First-principles data

r²SCAN+U run on Sr2TaMoO6 (I4/m) finished: distance to the next valence band of its spin = 0.27 eV
r2SCAN run on Cr3Na2NbSe8 (P2/m, monoclinic) finished: distance to the next valence band of its spin = 0.00 eV
r²SCAN+rVV10 run on Cd3Mn2Te5 (I-4m2, tetragonal) finished: distance to the next valence band of its spin = 0.00 eV
r²SCAN+U run on F5MnTl2 (P4/mmm, tetragonal) finished: distance to the next valence band of its spin = 0.92 eV
r²SCAN+rVV10 run on AgBr2Cl2Tl2 (Pmm2, orthorhombic) finished: distance to the next valence band of its spin = 0.26 eV
r2SCAN run on MnPaSe3 (Cmcm, orthorhombic) finished: distance to the next valence band of its spin = 0.72 eV
r²SCAN+rVV10 run on Br6K2NaPu (P21/c, monoclinic) finished: distance to the next valence band of its spin = 0.00 eV, distance to the valence top of the other spin = 1.87 eV
r²SCAN+U run on BaMnO24Sr7Ti7 (R3m, rhombohedral) finished: distance to the next valence band of its spin = 0.00 eV
r2SCAN run on ClKO3Pu (P21/m, monoclinic) finished: distance to the next valence band of its spin = 0.00 eV
r2SCAN run on CaCuO12P3Ti (R3c, rhombohedral) finished: distance to the next valence band of its spin = 0.03 eV
r²SCAN+U+rVV10 run on KCoRuCl6 (C2) finished: distance to the next valence band of its spin = 0.01 eV
r²SCAN+rVV10 run on UHCl2 (P63/mmc) finished: distance to the next valence band of its spin = 0.00 eV
r²SCAN+U run on CoHO5PZn (P-1, triclinic) finished: distance to the next valence band of its spin = 0.19 eV
r²SCAN+U run on Br8CuTl2U (P2/m, monoclinic) finished: distance to the next valence band of its spin = 0.00 eV
r²SCAN+rVV10 run on C26H34N8NiO6S2 (P-1, triclinic) finished: distance to the next valence band of its spin = 0.44 eV, distance to the valence top of the other spin = 0.34 eV
r²SCAN+rVV10 run on K2PaSc2Se6 (C2/m, monoclinic) finished: distance to the next valence band of its spin = 1.71 eV, distance to the valence top of the other spin = 1.61 eV
r²SCAN+U run on spinel In2MnO4 finished: distance to the next valence band of its spin = 0.00 eV
r2SCAN run on Ag3O6RuSr2 (C2/m, monoclinic) finished: distance to the next valence band of its spin = 0.01 eV
r²SCAN+U run on F3MnO4Rb2S (P21/c, monoclinic) finished: distance to the next valence band of its spin = 0.34 eV
r2SCAN run on CaIrO6Pu (P-31c, trigonal) finished: distance to the next valence band of its spin = 0.26 eV
r2SCAN run on Ba2S6TiV (P-3m1, trigonal) finished: distance to the next valence band of its spin = 0.24 eV
r²SCAN+rVV10 run on BaEuI4 (C2/c, monoclinic) finished: distance to the next valence band of its spin = 0.00 eV, distance to the valence top of the other spin = 2.41 eV
r²SCAN+rVV10 run on Rb2GdTbTe4 (P-3m1) finished: distance to the next valence band of its spin = 0.00 eV
r2SCAN run on hauerite (MnS2) finished: distance to the next valence band of its spin = 0.24 eV
r²SCAN+U+rVV10 run on F3H8MnN2O4S (P21/c, monoclinic) finished: distance to the next valence band of its spin = 0.20 eV
r²SCAN+U run on AlF6FeTl (C2, monoclinic) finished: distance to the next valence band of its spin = 2.14 eV, distance to the valence top of the other spin = 1.69 eV
r²SCAN+rVV10 run on Br2Cl4NpRb2 (I4/mmm, tetragonal) finished: distance to the next valence band of its spin = 0.00 eV
r2SCAN run on F6K2LiPd (I4/mmm, tetragonal) finished: distance to the next valence band of its spin = 0.99 eV
r2SCAN run on Ac2CuGaO6 (P4/mmm, tetragonal) finished: distance to the next valence band of its spin = 0.08 eV
r²SCAN+rVV10 run on NpRb2Te4Y (P2/m, monoclinic) finished: distance to the next valence band of its spin = 0.00 eV
r²SCAN+U run on Na3Ca2UO6 (C2/m) finished: distance to the next valence band of its spin = 1.48 eV, distance to the valence top of the other spin = 1.40 eV
r²SCAN+U run on Ag3Mn(PO4)2 (P-1) finished: distance to the next valence band of its spin = 0.03 eV